DFT results

Q: What does HSE06 give for TlGeIrO6 (P-31c)?
A: The max abs(m) in Ir atomic spheres is 0.83 μ_B and the max abs(m) in O atomic spheres is 0.13 μ_B.

Q: What does HSE06 give for CsFePO4·6H2O (Imm2)?
A: The max abs(m) in Fe atomic spheres is 3.51 μ_B.

Q: What does HSE06 give for MgMnO2 (R-3m)?
A: The max abs(m) in Mn atomic spheres is 4.25 μ_B.

Task: estimate the HSE06 result for LiIrCl6 (C2).
Answer: max abs(m) in Ir atomic spheres 0.99 μ_B and max abs(m) in Cl atomic spheres 0.11 μ_B

Q: What does HSE06 give for Pb2Mn(HF2)F8 (P-1)?
A: The max abs(m) in Mn atomic spheres is 2.52 μ_B, the max abs(m) in F atomic spheres is 0.17 μ_B and the max abs(m) in Pb atomic spheres is 0.10 μ_B.

Task: estimate the HSE06 result for Bi2FeCrO6 (R3).
Answer: max abs(m) in Fe atomic spheres 3.98 μ_B, max abs(m) in Cr atomic spheres 2.38 μ_B and max abs(m) in O atomic spheres 0.12 μ_B

Task: estimate the HSE06 result for Cs2LiMnCl6 (C2/m).
Answer: max abs(m) in Mn atomic spheres 3.74 μ_B

Q: What does HSE06 give for A-site-ordered perovskite YCu3Mn4O12 (Im-3)?
A: The max abs(m) in Mn atomic spheres is 2.90 μ_B and the max abs(m) in Cu atomic spheres is 0.72 μ_B.

Q: What does HSE06 give for K6TcP4 (P63mc)?
A: The max abs(m) in Tc atomic spheres is 0.57 μ_B.

Task: estimate the HSE06 result for Ba3Mn2WO9 (P-3m1).
Answer: max abs(m) in Mn atomic spheres 3.57 μ_B

Task: estimate the HSE06 result for Li2MnCrO4 (C2/c).
Answer: max abs(m) in Mn atomic spheres 3.31 μ_B and max abs(m) in Cr atomic spheres 2.44 μ_B

Q: What does HSE06 give for VOBr2 (Immm)?
A: The max abs(m) in V atomic spheres is 0.83 μ_B and the max abs(m) in O atomic spheres is 0.11 μ_B.